1. Ca4GdO(BO3)3 (space group No. 8): r2SCAN isotropic Young's modulus 116 GPa, stiffness matrix element C12 68.6 GPa, stiffness matrix element C13 85.2 GPa, stiffness matrix element C33 168 GPa, stiffness matrix element C66 52.5 GPa
2. B2 TiRu (space group Pm-3m): B3LYP lattice parameter a 3.086 Å [experiment: a = 3.06 Å (CsCl type)]